First-principles data

The (20-1) surface of monoclinic GeP (C2/m) was studied in r²SCAN+D4, where its ionization potential (IP) equals 5.39 eV.

Within DFT (r2SCAN), tetragonal Hf$_{2}$Cu$_{2}$Ga$_{3}$ (I4/mmm) is found to have a G of 59 GPa and an E of 154 GPa.

Within r²SCAN+U+rVV10, cubic CaMo$_{2}$O$_{4}$ (2 1 0) (Fd-3m) is found to have a specific surface energy of 1.84 J/m2.

rhombohedral BiSb$_{3}$S$_{6}$ (R3m) was studied in r²SCAN+rVV10, where its formation energy per atom equals -0.28 eV/atom.

Within the study of doping limits (r²SCAN, against HSE06's band edges), tetragonal Ca$_{2}$ZnN$_{2}$ (I4/mmm) is found to have a p-type pinning energy relative to the VBM of 0.42 eV, an n-type doping limit below the conduction band minimum of -0.85 eV and a higher of the two doping limits, each measured into the gap from its band edge of 0.42 eV.

Within r²SCAN+rVV10, orthorhombic Ba$_{3}$Ag$_{4}$Bi$_{4}$ (Immm) is found to have a G of 27 GPa and an E of 69 GPa.

Within DFT (r2SCAN), MgCu2-type CaAl$_{2}$ (2 1 1) is found to have a specific surface energy of 1.03 J/m2.

rhombohedral Bi$_{6}$MoO$_{12}$ (R-3) was studied in hybrid DFT (HSE06), where its theoretical smallest direct gap equals 3.15 eV, its theoretical E$_{g}$ (with SOC) equals 2.60 eV, its crystallographic density D$_{x}$ equals 8.65 g cm⁻³ and its ΔE vs. competing phases equals 45 meV atom⁻¹.